Calculated properties

r²SCAN predicts that a Ga atom (bonded to 5 O at 1.86 to 2.13 Å) in amorphous Ga-Zn oxide (Ga:Zn = 5:1) (defect-free, quenched sample 6) (remark: such values missed their lab check; a learned potential made the glass) has a quadrupole coupling C_Q of ⁷¹Ga of -19.6 MHz and a field-gradient asymmetry η of 0.39. r²SCAN predicts that a Ga atom (bonded to 5 O; 3.96 Å from the defect) at an O vacancy (charge 0; the missing O was bonded to 4 Zn; nearest metals Zn at 1.8 Å, Zn at 1.8 Å, Zn at 1.9 Å, Zn at 3.0 Å and Ga at 3.3 Å) in amorphous gallium zinc oxide with an atomic Ga:Zn ratio of 1:1 (remark: such values missed their lab check; a learned potential made the glass) has a quadrupole coupling C_Q of ⁷¹Ga of 24.8 MHz and a field-gradient asymmetry η of 0.87. r²SCAN predicts that a Ga atom (bonded to 5 O; 3.93 Å from the defect) at interstitial H (charge -1; as H on metal; nearest metals Ga at 1.6 Å, Ga at 2.8 Å, Ga at 2.9 Å, Ga at 3.0 Å and Ga at 3.2 Å) in am-Ga2O3 (remark: such values missed their lab check; a learned potential made the glass; usually not the lowest form at this charge) has a quadrupole coupling C_Q of ⁷¹Ga of 16.3 MHz and a field-gradient asymmetry η of 0.67. r²SCAN predicts that a Ga atom (bonded to 4 O; to 5 O without the defect; 2.16 Å from the defect) at an O vacancy with two H 4.0 and 5.8 Å away (charge +2; as one H on metal and a hydroxyl; the missing O was bonded to 3 Ga; the metals nearest to the vacant site are Ga at 2.1 Å, Ga at 2.2 Å, Ga at 2.6 Å, Ga at 2.8 Å and Ga at 3.0 Å) in amorphous In-Ga oxide (In:Ga = 1:5) (remark: such values missed their lab check; a learned potential made the glass; includes a lasting rearrangement of the glass) has a quadrupole coupling C_Q of ⁷¹Ga of -22.0 MHz and a field-gradient asymmetry η of 0.63. HSE06 on r2SCAN geometries predicts that a Ga atom (bonded to 4 O and 1 H; to 5 O without the defect; 1.77 Å from the defect) at an O vacancy holding two H (charge 0; as two H on metals; the missing O was bonded to 1 In, 1 Ga and 1 Zn; nearest metals Zn at 2.1 Å, Ga at 2.2 Å, In at 2.6 Å, Ga at 2.8 Å and Zn at 3.1 Å) in amorphous In-Ga-Zn oxide (In:Ga:Zn = 1:4:1) (remark: such values missed their lab check; a learned potential made the glass) has a quadrupole coupling C_Q of ⁷¹Ga of 11.2 MHz. HSE06 on r2SCAN geometries predicts that a Ga atom (bonded to 5 O; to 4 O without the defect; 2.36 Å from the defect) at interstitial H (charge -1; as a hydroxyl; nearest metals Ga at 2.4 Å, Ga at 2.5 Å, Zn at 2.5 Å, In at 2.7 Å and In at 2.7 Å) in amorphous 3:2:1 indium-gallium-zinc oxide (remark: such values missed their lab check; a learned potential made the glass; it may ionize in a larger cell; metals trap two of the electrons, and in HSE06 such forms are almost never as stable as charge +1; the sign means little, as η is near 1) has a quadrupole coupling C_Q of ⁷¹Ga of -30.2 MHz. r²SCAN gives a Ga atom (bonded to 4 O and 1 H; to 4 O without the defect; 1.79 Å from the defect) at an O vacancy holding two H (charge 0; as two H on metals; the missing O was bonded to 1 Ga and 3 Zn; nearest metals Zn at 1.7 Å, Zn at 2.0 Å, Ga at 2.3 Å, Zn at 2.9 Å and Ga at 3.2 Å) in amorphous In-Ga-Zn oxide (In:Ga:Zn = 1:3:2) (remark: such values missed their lab check; a learned potential made the glass) a quadrupole coupling C_Q of ⁷¹Ga of -20.4 MHz and a field-gradient asymmetry η of 0.38. HSE06 on r2SCAN geometries predicts that a Ga atom (bonded to 4 O at 1.80 to 1.90 Å) (the lower in coupling of 2 such) in amorphous gallium zinc oxide with an atomic Ga:Zn ratio of 2:1 (quenched structure 5, no defects) (remark: such values missed their lab check; a learned potential made the glass) has a quadrupole coupling C_Q of ⁷¹Ga of 20.8 MHz. LAK on r2SCAN geometries gives a Ga atom (bonded to 4 O; 3.83 Å from the defect) at interstitial H (charge +1; as a hydroxyl; nearest metals Zn at 2.3 Å, Ga at 2.5 Å, Ga at 2.6 Å, In at 2.6 Å and In at 2.9 Å) in amorphous 2:1:3 indium-gallium-zinc oxide (remark: such values missed their lab check; a learned potential made the glass) a quadrupole coupling C_Q of ⁷¹Ga of -22.2 MHz. LAK on r2SCAN geometries gives a Ga atom (bonded to 4 O; 3.36 Å from the defect) at interstitial H (charge -1; as a hydroxyl; nearest metals Ga at 2.4 Å, In at 2.8 Å, Ga at 2.9 Å, Ga at 3.1 Å and Ga at 3.4 Å) in amorphous indium gallium oxide with an atomic In:Ga ratio of 1:2 (remark: such values missed their lab check; a learned potential made the glass; metals trap two of the electrons, and in HSE06 such forms are almost never as stable as charge +1) a quadrupole coupling C_Q of ⁷¹Ga of -14.8 MHz. LAK on r2SCAN geometries predicts that a Ga atom (bonded to 4 O; 3.98 Å from the defect) at an O vacancy holding one H (charge -1; as H on metal; the missing O was bonded to 2 Ga and 2 Zn; nearest metals Zn at 1.8 Å, Zn at 2.2 Å, Ga at 2.7 Å, Ga at 3.1 Å and Ga at 3.4 Å) in amorphous In-Ga-Zn oxide (In:Ga:Zn = 1:3:6) (remark: such values missed their lab check; a learned potential made the glass; it may ionize in a larger cell; metals trap two of the electrons, and in HSE06 such forms are almost never as stable as charge +1) has a quadrupole coupling C_Q of ⁷¹Ga of 17.0 MHz. r²SCAN gives a Ga atom (bonded to 4 O at 1.81 to 1.88 Å) (the higher in coupling of 2 such) in amorphous gallium zinc oxide with an atomic Ga:Zn ratio of 1:2 (quenched structure 3, no defects) (remark: such values missed their lab check; a learned potential made the glass) a quadrupole coupling C_Q of ⁷¹Ga of 12.0 MHz and a field-gradient asymmetry η of 0.75. LAK on r2SCAN geometries predicts that a Ga atom (bonded to 5 O; 3.42 Å from the defect) at an O vacancy (charge +2; the missing O was bonded to 3 In; nearest metals In at 2.1 Å, In at 2.2 Å, In at 2.4 Å, Ga at 3.2 Å and In at 3.3 Å) in amorphous InGaZnO4 (remark: such values missed their lab check; a learned potential made the glass) has a quadrupole coupling C_Q of ⁷¹Ga of -21.1 MHz. HSE06 on r2SCAN geometries predicts that a Ga atom (bonded to 4 O; 3.50 Å from the defect) at an O vacancy (charge 0; the missing O was bonded to 2 In, 1 Ga and 1 Zn; nearest metals In at 1.9 Å, Ga at 2.2 Å, Zn at 2.4 Å, In at 2.8 Å and Ga at 3.5 Å) in amorphous 2:3:1 indium-gallium-zinc oxide (remark: such values missed their lab check; a learned potential made the glass) has a quadrupole coupling C_Q of ⁷¹Ga of 13.9 MHz. HSE06 on r2SCAN geometries predicts that a Ga atom (bonded to 4 O at 1.79 to 1.94 Å) in amorphous In-Ga-Zn oxide (In:Ga:Zn = 5:1:3) (defect-free, quenched sample 5) (remark: such values missed their lab check; a learned potential made the glass; the sign means little, as η is near 1) has a quadrupole coupling C_Q of ⁷¹Ga of -21.2 MHz. LAK on r2SCAN geometries predicts that a Ga atom (with a share of the trapped electrons; neighbours O at 1.88, 1.90 and 1.95 Å; nearest metal In at 2.70 Å; 4.09 Å from the defect) at interstitial H (charge -1; as a hydroxyl; nearest metals Ga at 2.3 Å, Ga at 2.5 Å, In at 2.6 Å, Ga at 2.6 Å and In at 2.9 Å) in amorphous indium gallium oxide with an atomic In:Ga ratio of 1:1 (remark: such values missed their lab check; a learned potential made the glass; metals trap two of the electrons, and in HSE06 such forms are almost never as stable as charge +1; includes a lasting rearrangement of the glass) has a quadrupole coupling C_Q of ⁷¹Ga of -16.1 MHz and a field-gradient asymmetry η of 0.65. r²SCAN predicts that a Ga atom (bonded to 4 O at 1.80 to 1.90 Å) in amorphous Ga-Zn oxide (Ga:Zn = 1:5) (defect-free, quenched sample 6) (remark: such values missed their lab check; a learned potential made the glass) has a quadrupole coupling C_Q of ⁷¹Ga of 18.4 MHz and a field-gradient asymmetry η of 0.41. r²SCAN gives a Ga atom (bonded to 4 O at 1.82 to 1.92 Å) (the lower in coupling of 2 such) in amorphous 1:2:1 indium-gallium-zinc oxide (quenched structure 6, no defects) (remark: such values missed their lab check; a learned potential made the glass; the sign means little, as η is near 1) a quadrupole coupling C_Q of ⁷¹Ga of 11.5 MHz and a field-gradient asymmetry η of 0.98.